Computed values

compound; symmetry; method; result; observed
Hf4CN3; R-3m; DFT-r2SCAN; "density 13.48 g/cm³; energy above competing phases 23 meV/atom; cohesive energy 7.65 eV/atom; states at Fermi level 0.26 per eV per atom"; -
Sb3Te2; R-3m; r2SCAN+rVV10; "density 6.60 g/cm³; energy above competing phases 36 meV/atom; cohesive energy 2.73 eV/atom; states at Fermi level 0.541 per eV per atom"; -
ScInSn; Cmcm; r2SCAN+rVV10; "density 6.74 g/cm³; energy above competing phases 12 meV/atom; cohesive energy 3.95 eV/atom; states at Fermi level 0.54 per eV per atom"; -
NiRh2Zn3; P4/mmm; DFT-r2SCAN; "density 10.01 g/cm³; energy above competing phases 6 meV/atom; cohesive energy 3.71 eV/atom; states at Fermi level 0.42 per eV per atom"; -
In3GaO6; R-3; DFT-r2SCAN; "density 6.94 g/cm³; energy above competing phases 20 meV/atom; cohesive energy 4.60 eV/atom"; -
MgHgSn2As4; I-4; r2SCAN+rVV10; "density 5.71 g/cm³; energy above competing phases 13 meV/atom; cohesive energy 2.93 eV/atom"; -
melilite-type Y₂Be₂SiO₇; -; DFT-r2SCAN; "density 4.42 g/cm³; energy above competing phases -18 meV/atom; cohesive energy 6.81 eV/atom"; density 4280 kg/m³
RbNa2ScCl6; C2; r2SCAN+rVV10; "density 2.15 g/cm³; energy above competing phases 27 meV/atom; cohesive energy 3.85 eV/atom"; -
Y₂MoO₃(SeO₃)₃; No. 2; r2SCAN+rVV10; "density 5.01 g/cm³; energy above competing phases -31 meV/atom; cohesive energy 5.29 eV/atom"; -
LaAc₄Pt₄; No. 12; DFT-r2SCAN; "density 11.34 g/cm³; energy above competing phases 61 meV/atom; cohesive energy 5.64 eV/atom; states at Fermi level 0.74 per eV per atom"; -
SnO (tin monoxide); No. 63; r2SCAN+rVV10; "density 6.20 g/cm³; energy above competing phases 238 meV/atom; cohesive energy 4.38 eV/atom"; "SnO (P4/nmm): cohesive energy 837.1 kJ/mol (atomisation enthalpy at 298 K); SnO (tetragonal, P4/nmm): density 6.446 g/cm³ (273 K)"
ScCo₆Ge₆; No. 191; DFT-r2SCAN; "density 8.32 g/cm³; energy above competing phases 35 meV/atom; cohesive energy 4.49 eV/atom; states at Fermi level 0.36 per eV per atom"; -
NaIrIn₅; No. 123; DFT-r2SCAN; "density 8.18 g/cm³; energy above competing phases 25 meV/atom; cohesive energy 3.12 eV/atom; states at Fermi level 0.35 per eV per atom"; -
YPt₃Ge; No. 99; r2SCAN+rVV10; "density 13.50 g/cm³; energy above competing phases 11 meV/atom; cohesive energy 6.32 eV/atom; states at Fermi level 0.42 per eV per atom"; -
La4Sb2I3; P-3m1; r2SCAN+rVV10; "density 5.86 g/cm³; energy above competing phases 9 meV/atom; cohesive energy 4.53 eV/atom; states at Fermi level 0.52 per eV per atom"; -
Y₅CuTe₄; No. 12; r2SCAN+rVV10; "density 6.04 g/cm³; energy above competing phases 19 meV/atom; cohesive energy 4.90 eV/atom; states at Fermi level 0.39 per eV per atom"; -
Ta₂O₃(TeO₃)₂; No. 14; r2SCAN+rVV10; "density 6.69 g/cm³; energy above competing phases 2 meV/atom; cohesive energy 5.85 eV/atom"; -
MgInGaTe₄; No. 82; DFT-r2SCAN; "density 4.90 g/cm³; energy above competing phases 3 meV/atom; cohesive energy 2.91 eV/atom"; -
AgTa₃O₈; No. 72; DFT-r2SCAN; "density 9.70 g/cm³; energy above competing phases 10 meV/atom; cohesive energy 6.85 eV/atom"; -
Ti₃Sb; No. 140; DFT-r2SCAN; "density 6.05 g/cm³; energy above competing phases 78 meV/atom; cohesive energy 4.52 eV/atom; states at Fermi level 0.72 per eV per atom"; -
pyrochlore Tm₂Mn₂O₇; -; DFT-r2SCAN; "density 7.91 g/cm³; energy above competing phases -63 meV/atom"; -
ordered Hf₀.₈Ti₀.₂C; No. 166; DFT-r2SCAN; "density 11.34 g/cm³; energy above competing phases 29 meV/atom; cohesive energy 7.86 eV/atom; states at Fermi level 0.12 per eV per atom"; -
Sr₃Pt₄As₄; No. 71; DFT-r2SCAN; "density 9.32 g/cm³; energy above competing phases 67 meV/atom; cohesive energy 4.58 eV/atom; states at Fermi level 0.46 per eV per atom"; -
Sr₂W₃O₁₀; No. 12; r2SCANh; "density 7.67 g/cm³; energy above competing phases 93 meV/atom"; -
GaMoF₆; No. 148; r2SCAN+U; "density 4.56 g/cm³; energy above competing phases -5 meV/atom"; -
Nb₅GaC₂; No. 71; DFT-r2SCAN; "density 7.99 g/cm³; energy above competing phases 203 meV/atom; cohesive energy 6.66 eV/atom; states at Fermi level 0.34 per eV per atom"; -
Ag₅Al₆; No. 12; DFT-r2SCAN; "density 6.43 g/cm³; energy above competing phases 53 meV/atom; cohesive energy 3.25 eV/atom; states at Fermi level 0.31 per eV per atom"; -
ScCo₂Sn₂; No. 59; DFT-r2SCAN; "density 7.55 g/cm³; energy above competing phases 65 meV/atom; cohesive energy 4.23 eV/atom; states at Fermi level 0.54 per eV per atom"; -
Ti₄GeN₃; No. 194; DFT-r2SCAN; "density 5.73 g/cm³; energy above competing phases 10 meV/atom; cohesive energy 6.24 eV/atom; states at Fermi level 0.45 per eV per atom"; -
YPt₂Zn₄; No. 136; DFT-r2SCAN; "density 10.50 g/cm³; energy above competing phases -12 meV/atom; cohesive energy 3.77 eV/atom; states at Fermi level 0.33 per eV per atom"; -
AgCu2AsTe4; I-42m; r2SCAN+rVV10; "density 6.18 g/cm³; energy above competing phases 30 meV/atom; cohesive energy 3.09 eV/atom; states at Fermi level 0.15 per eV per atom"; -
TiTcB₂; No. 62; DFT-r2SCAN; "density 6.58 g/cm³; energy above competing phases 158 meV/atom; cohesive energy 6.52 eV/atom; states at Fermi level 0.37 per eV per atom"; -